Simulation summary

LaMg9Ga3 [C2/m, no. 12] by r2SCAN → Bader volume averaged over La sites 28.8 Å³, Bader volume averaged over Mg sites 11.2 Å³, Bader volume averaged over Ga sites 47.4 Å³
YMgPd2In4 [Amm2] by r2SCAN → Bader volume averaged over Y sites 16.9 Å³, Bader volume averaged over Mg sites 8.0 Å³, Bader volume averaged over Pd sites 24.7 Å³, Bader volume averaged over In sites 24.4 Å³
Sr2Pd2Pt [C2/c, no. 15] by r2SCAN → Bader volume averaged over Sr sites 18.7 Å³, Bader volume averaged over Pd sites 24.1 Å³, Bader volume averaged over Pt sites 29.5 Å³
Sr2MnGaS5 [P1, no. 1] by r2SCAN → Bader volume averaged over Sr sites 18.5 Å³, Bader volume averaged over Mn sites 10.9 Å³, Bader volume averaged over Ga sites 12.3 Å³, Bader volume averaged over S sites 28.4 Å³
LaRh2Sn [Pmmn] by r2SCAN → Bader volume averaged over La sites 21.9 Å³, Bader volume averaged over Rh sites 21.5 Å³, Bader volume averaged over Sn sites 21.8 Å³
CoRh3Ir4 [C2/m, no. 12] by r2SCAN → Bader volume averaged over Co sites 9.9 Å³, Bader volume averaged over Rh sites 13.3 Å³, Bader volume averaged over Ir sites 14.9 Å³
Mn2Co [C2/m, no. 12] by r2SCAN → Bader volume averaged over Mn sites 12.2 Å³, Bader volume averaged over Co sites 13.3 Å³
Hf4Ti2C3P3 [C2/c, no. 15] by r2SCAN → Bader volume averaged over Hf sites 12.0 Å³, Bader volume averaged over Ti sites 9.1 Å³, Bader volume averaged over C sites 14.6 Å³, Bader volume averaged over P sites 20.8 Å³
C10H10N2 [P2_1, no. 4] by r2SCAN+rVV10 → Bader volume averaged over C sites 9.8 Å³, Bader volume averaged over H sites 6.6 Å³, Bader volume averaged over N sites 17.2 Å³
Zr10CoSb5 [I422, no. 97] by r2SCAN → Bader volume averaged over Zr sites 17.7 Å³, Bader volume averaged over Co sites 20.1 Å³, Bader volume averaged over Sb sites 29.8 Å³
Rb6MnCl8 [Fm-3m, no. 225] by r2SCAN+U+rVV10 → Bader volume averaged over Rb sites 28.1 Å³, Bader volume averaged over Mn sites 11.9 Å³, Bader volume averaged over Cl sites 35.8 Å³
Mn2PtGa [P4/mmm, no. 123] by r2SCAN → Bader volume averaged over Mn sites 11.5 Å³, Bader volume averaged over Pt sites 21.3 Å³, Bader volume averaged over Ga sites 14.0 Å³
Sc2Pd2Zn [Immm] by r2SCAN → Bader volume averaged over Sc sites 11.8 Å³, Bader volume averaged over Pd sites 24.4 Å³, Bader volume averaged over Zn sites 17.5 Å³
LaCuTe2 [P21/c] by r2SCAN+rVV10 → Bader volume averaged over La sites 23.7 Å³, Bader volume averaged over Cu sites 16.0 Å³, Bader volume averaged over Te sites 37.7 Å³
Rb2Li2ThSe4 [C2/m, no. 12] by r2SCAN+rVV10 → Bader volume averaged over Rb sites 29.1 Å³, Bader volume averaged over Li sites 3.7 Å³, Bader volume averaged over Th sites 22.0 Å³, Bader volume averaged over Se sites 41.3 Å³
TiPd9Al2 [P4/mmm, no. 123] by r2SCAN → Bader volume averaged over Ti sites 9.5 Å³, Bader volume averaged over Pd sites 16.7 Å³, Bader volume averaged over Al sites 7.5 Å³
ScAgSn2 [P4/mmm, no. 123] by r2SCAN → Bader volume averaged over Sc sites 12.4 Å³, Bader volume averaged over Ag sites 21.4 Å³, Bader volume averaged over Sn sites 26.2 Å³
Y5PtAu2 [Pbam] by r2SCAN → Bader volume averaged over Y sites 17.5 Å³, Bader volume averaged over Pt sites 39.8 Å³, Bader volume averaged over Au sites 38.0 Å³
CePtAl5 [P4/mmm, no. 123] by r2SCAN → Bader volume averaged over Ce sites 20.6 Å³, Bader volume averaged over Pt sites 39.9 Å³, Bader volume averaged over Al sites 14.1 Å³
ZrTiCu4 [P4/mmm] by r2SCAN → Bader volume averaged over Zr sites 14.7 Å³, Bader volume averaged over Ti sites 10.5 Å³, Bader volume averaged over Cu sites 15.0 Å³
Pd14ZnAs [Amm2] by r2SCAN → Bader volume averaged over Pd sites 15.2 Å³, Bader volume averaged over Zn sites 10.8 Å³, Bader volume averaged over As sites 14.3 Å³
magnesium cobalt pyrophosphate [C2, no. 5] by r2SCAN+U → Bader volume averaged over Mg sites 4.8 Å³, Bader volume averaged over Co sites 10.1 Å³, Bader volume averaged over P sites 2.6 Å³, Bader volume averaged over O sites 14.0 Å³
NaLiThS3 [P2_1/m, no. 11] by r2SCAN → Bader volume averaged over Na sites 9.4 Å³, Bader volume averaged over Li sites 4.1 Å³, Bader volume averaged over Th sites 20.9 Å³, Bader volume averaged over S sites 34.6 Å³
Ba3Tb2O5Cl2 [I4/mmm, no. 139] by r2SCAN → Bader volume averaged over Ba sites 25.4 Å³, Bader volume averaged over Tb sites 13.9 Å³, Bader volume averaged over O sites 16.0 Å³, Bader volume averaged over Cl sites 31.4 Å³